DFT results

Task: estimate the PET-OMat-S (machine-learned potential) result for a neutral Zn-on-Mo antisite in MoPd6Zn in P4/mmm (32-atom cell, from the pure elements).
Answer: defect formation energy -1.1 eV

Q: What does DFT-HSE06 give for a neutral Mg-on-Ag antisite in CsMgAgS2 in Cmme (30-atom cell, from the pure elements) (remark: doubtful: it includes the strain energy of another functional's geometry)?
A: The defect formation energy is 0.6 eV.

Q: What does MS-PBEl give for neutral antisite hafnium on the titanium sublattice in HfTiCr4 in #216 (24-atom cell, from the pure elements)?
A: The defect formation energy is 0.1 eV.

Q: What does DFT-PBEsol give for a neutral missing tellurium atom (site 1 of 2) in Y6SbTe3S2 in #12 (36-atom cell, from the pure elements)?
A: The defect formation energy is 3.5 eV.

Q: What does DFT-PBEsol give for a neutral missing selenium atom (site 5 of 5) in Zn7S2Se5 in #8 (42-atom cell, from the pure elements)?
A: The defect formation energy is 3.4 eV.

Q: What does MACE-MPA-0 (machine-learned potential) give for a neutral N interstitial in rock-salt ScN in Fm-3m (32-atom cell, Sc-rich)?
A: The defect formation energy is 7.8 eV.

Q: What does DFT-r2SCAN give for a neutral Sc vacancy (site 1 of 2) in Sc6Sb5Se in C2/m (36-atom cell, from the pure elements) (remark: doubtful)?
A: The defect formation energy is 3.0 eV.

Task: estimate the DFT-HSE06 result for neutral fluorine in an interstitial position in NaLaHf2O6 in #44 (30-atom cell, from the pure elements).
Answer: defect formation energy -0.4 eV

Task: estimate the DFT-r2SCAN result for neutral antisite palladium on the silver sublattice (6-fold site) in Ba3Pd2Ag7 in #12 (36-atom cell, from the pure elements).
Answer: defect formation energy -0.7 eV

Q: What does DFT-HSE06 give for a neutral B interstitial in V5B2C in I4/mcm (32-atom cell, from the pure elements) (remark: doubtful: it includes the strain energy of another functional's geometry)?
A: The defect formation energy is 0.4 eV.

Task: estimate the PET-OMat-S+D3(BJ) (machine-learned potential) result for a neutral missing sulfur atom (site 4 of 4) in BeHg3S4 in #8 (32-atom cell, from the pure elements).
Answer: defect formation energy 0.9 eV

Q: What does DFT-r2SCAN give for a neutral missing palladium atom (next to 3 Tl and 6 Y) in YPdTl in #157 (27-atom cell, from the pure elements)?
A: The defect formation energy is 1.8 eV.